DFT results

grain-boundary Si in fcc Cu (Σ17 symmetric tilt, (410) plane, [001] axis), one segregated atom for every 0.79 nm² of boundary / DFT (PBEsol) (remark: only its sign in r2SCAN was checked against measurements) / change in Griffith work of interfacial separation per solute atom (Rice-Wang, negative if embrittling), solute kept at the site where cleavage finds it: 0.05 eV
O at a Σ3(110) twist GB in bcc Mo, one segregated atom for every 0.84 nm² of boundary / r2SCAN meta-GGA (remark: only its sign was checked against measurements) / change in Griffith work of interfacial separation per solute atom (Rice-Wang, negative if embrittling), solute at the energetically preferred site on either fracture surface: -2.61 eV / solute-induced change in work of separation, with the solute at its most stable site on either fracture surface: -0.50 J/m²
hcp Ru (10-11)[1-210] symmetric tilt grain boundary containing N, one segregated atom for every 0.66 nm² of boundary / DFT (PBEsol) (remark: only its sign in r2SCAN was checked against measurements) / change in Griffith work of interfacial separation per solute atom (Rice-Wang, negative if embrittling), solute at the energetically preferred site on either fracture surface: -2.30 eV